Simulation summary

| Crystal | Space group | System | Functional | Remark | Result |
|---|---|---|---|---|---|
| MgO | Fm-3m | Ti on Mg's site, net spin 1 μB at charge +1 and 2 μB at charge 0 | HSE06 | the carrier changes its orbital on the way; from an extrapolated curve; such barriers missed their lab check, and real ones can be far lower | Eb,n (classical, CC diagram, q = +1 before capture) 0.01 eV |
| Si | - | (S(Si)–Te(Si)) defect complex, overall spin moment 1 μB when the defect charge is +1, 0 μB when it is 0 | r2SCAN | depends on the cell's size; such barriers missed their lab check, and real ones can be far lower | Eb,n (classical, CC diagram, q = +1 before capture) 0.11 eV; Marcus barrier for conduction-band electron capture by the +1 charge state 0.08 eV |
| ordered Hf0.5Zr0.5O2 | Pc, no. 7 | point defect Ti(Hf), overall spin moment 1 μB when the defect charge is -1, 2 μB when it is -2 | r2SCAN | such barriers missed their lab check, and real ones can be far lower | Eb,n (classical, CC diagram, q = -1 before capture) 0.06 eV |
| InGaZnO4 | P2/m | Hf on In's site next to a vacancy of Ga, with its cations ordered, on the In site with 6 O neighbours at a mean 2.19 Å, net spin 1 μB at charge -1 and 0 μB at charge -2 | DD-r2SCAN | such barriers missed their lab check, and real ones can be far lower | Eb,n (classical, CC diagram, q = -1 before capture) 0.06 eV; Marcus barrier for conduction-band electron capture by the -1 charge state 0.09 eV; Marcus barrier height for hole trapping at the defect with charge -2 0.12 eV |
| GaN | - | (Mg(Ga)–V(Ga)) defect complex, net spin moment: 2 μB for charge 0, 3 μB for charge -1, metastable defect configuration for charge 0 | HISS | may be a broken-symmetry spin state; the spin is unsure; the carrier changes its orbital on the way; from an extrapolated curve; such barriers missed their lab check, and real ones can be far lower | classical hole-capture energy barrier from the crossing of the configuration-coordinate curves, initial charge -1 0.30 eV |
| α-Al2O3 | R-3c, no. 167 | point defect Ni(i), overall spin moment 1 μB when the defect charge is +3, 2 μB when it is +2 | DD-r2SCAN | the carrier changes its orbital on the way; from an extrapolated curve; such barriers missed their lab check, and real ones can be far lower | classical hole-capture energy barrier from the crossing of the configuration-coordinate curves, initial charge +2 0.03 eV |
| zinc-blende SiC | - | point defect W(Si), overall spin moment 1 μB when the defect charge is +1, 2 μB when it is 0 | r2SCAN | from an extrapolated curve; such barriers missed their lab check, and real ones can be far lower | Eb,n (classical, CC diagram, q = +1 before capture) 0.00 eV; classical hole-capture energy barrier from the crossing of the configuration-coordinate curves, initial charge 0 1.03 eV |
| rutile SnO2 | P42/mnm | vacancy of Sn, net spin 2 μB at charge -2 and 1 μB at charge -3 | DD-r2SCAN | one charge is never the lowest (negative U); such barriers missed their lab check, and real ones can be far lower | Eb,n (classical, CC diagram, q = -2 before capture) 0.02 eV; Marcus barrier for conduction-band electron capture by the -2 charge state 0.01 eV; Marcus barrier height for hole trapping at the defect with charge -3 0.45 eV |
| beta-Ga2O3 | C2/m | C on O's site next to a vacancy of O, on the O site with 3 Ga neighbours at a mean 1.91 Å and the O site with 4 Ga neighbours at a mean 2.01 Å, net spin 1 μB at charge -1 and 0 μB at charge -2, in a metastable form at charge -2 | HSE06 | one charge is never the lowest (negative U); such barriers missed their lab check, and real ones can be far lower | Eb,n (classical, CC diagram, q = -1 before capture) 0.13 eV; Marcus barrier for conduction-band electron capture by the -1 charge state 0.12 eV |
| zinc-blende InP | F-43m | Ag on In's site, net spin 2 μB at charge 0 and 1 μB at charge -1 | HISS | from an extrapolated curve; such barriers missed their lab check, and real ones can be far lower | Eb,n (classical, CC diagram, q = 0 before capture) 1.61 eV; classical hole-capture energy barrier from the crossing of the configuration-coordinate curves, initial charge -1 0.17 eV |
| h-BN | - | point defect Al(B), overall spin moment 0 μB when the defect charge is 0, 1 μB when it is -1 | r2SCAN | one charge is never the lowest (negative U); one vibration describes it poorly; from an extrapolated curve; such barriers missed their lab check, and real ones can be far lower | Eb,n (classical, CC diagram, q = 0 before capture) 0.34 eV; Marcus barrier for conduction-band electron capture by the 0 charge state 0.31 eV; Marcus barrier height for hole trapping at the defect with charge -1 1.29 eV |
| β-Si3N4 | - | (Al(Si)–C(Si)) defect complex, net spin moment: 1 μB for charge 0, 0 μB for charge -1, metastable defect configuration for charge 0 | DD-r2SCAN | from an extrapolated curve; such barriers missed their lab check, and real ones can be far lower | classical hole-capture energy barrier from the crossing of the configuration-coordinate curves, initial charge -1 0.12 eV |
| ZnO | - | point defect P(O), overall spin moment 1 μB when the defect charge is +6, 0 μB when it is +5 | HSE06 | it has rearranged away from the named sites; the same atoms are lower as another defect; an unsure charge correction; one vibration describes it poorly; from an extrapolated curve; such barriers missed their lab check, and real ones can be far lower | Eb,n (classical, CC diagram, q = +6 before capture) 1.72 eV |
| α-quartz SiO2 | P3221 | C on O's site next to interstitial Cu, net spin 0 μB at charge +3 and 1 μB at charge +2, in a metastable form at charge +2 | DD-r2SCAN | the same atoms are lower as another defect; a lower electronic state was found; the pair isn't bound at some charges; an unsure charge correction; one vibration describes it poorly; such barriers missed their lab check, and real ones can be far lower | classical hole-capture energy barrier from the crossing of the configuration-coordinate curves, initial charge +2 0.30 eV; Marcus barrier height for hole trapping at the defect with charge +2 0.11 eV |
| baddeleyite (ZrO2) | - | point defect N(O), O site with Zr coordination number 3 and average bond distance 2.09 Å, supercell moment 1 μB for charge +2, 0 μB for charge +1, metastable atomic arrangement for charge +2 | r2SCAN | one charge is never the lowest (negative U); such barriers missed their lab check, and real ones can be far lower | Eb,n (classical, CC diagram, q = +2 before capture) 0.97 eV; Marcus barrier for conduction-band electron capture by the +2 charge state 0.90 eV |
| monoclinic HfO2 | P21/c | C on O's site next to a vacancy of O, on the O site with 4 Hf neighbours at a mean 2.20 Å and the O site with 3 Hf neighbours at a mean 2.08 Å, net spin 1 μB at charge +1 and 0 μB at charge 0 | DD-r2SCAN | one charge is never the lowest (negative U); such barriers missed their lab check, and real ones can be far lower | Eb,n (classical, CC diagram, q = +1 before capture) 1.69 eV; Marcus barrier for conduction-band electron capture by the +1 charge state 1.68 eV |